reaction Cu(P(CH3)3)(acac)* → Cu(acac)* + P(CH3)3* on Al-terminated θ-CuAl2(001) precovered with 5.5 C2H5 per nm², 1.83 nm² cell, acac: acetylacetonate by rev-vdW-DF2 (remark: the surface itself rearranges; the layer rearranges into a higher form than its reference, and a lower one may exist; a lower path, on which other bonds change too, may exist) -> Cu-P distance in the transition state (breaking bond) 3.08 Å, magnitude of the transition state's imaginary frequency (rigid slab) 50 cm-1, net Bader charge on the adsorbate in the transition state -2.81 e, zero-point correction to the forward barrier 0.03 eV